Calculated properties

With DFT-r2SCAN, we obtain for a (110) slab of Cu₅Al₄ (I4/mmm) (slab thickness = 5.6 Å) a mean distance to the nearest neighbour of 2.513 Å, a distance between the film's outermost nuclei of 3.550 Å and a shortest distance between two atoms of 2.504 Å.

Calculations on the (100) surface of HfZrAg (P4/nmm) (6.2 Å film) with DFT-PBEsol yield a work function of 3.53 eV.

With DFT-r2SCAN, we obtain for a Lu dopant on a Ti site (Lu_Ti) in Cu3Au-type TiPt₃ (1 out of 8) a lattice constant a of 3.937 Å, a mean distance from the doped site to its 12 nearest neighbours of 2.846 Å and a change in volume per atom of 1.254 %.

Calculations on HfZrS2Se2 (C2/m) with HSE03 yield a mean electron mass of 0.59 m_e.

With DFT-r2SCAN, we obtain for Mg₄Hf₄CuAg₃Zn₄ (P4̄3m) a volume of 17.4 Å³/atom.

Calculations on Cd₂Zn₃TeSSe₃ (Pm) with DFT-PBEsol yield a mean distance from S to its 4 nearest neighbours of 2.450 Å and a mean distance from Te to its 4 nearest neighbours of 2.678 Å.

Calculations on MnAl4 (I4/m) with MACE-MPA-0 (machine-learned potential) yield a shear modulus (Hill average) of 62.34 GPa, a Young's modulus (Hill average) of 151.8 GPa, an elastic constant C11 of 158.1 GPa, an elastic constant C12 of 44.47 GPa, an elastic constant C13 of 60.83 GPa and an elastic constant C33 of 159.6 GPa.

Calculations on Ta3W3Al2 (R32) with SCAN (remark: doubtful: it includes the strain energy of another functional's geometry) yield an energy of formation of -0.12 eV/atom.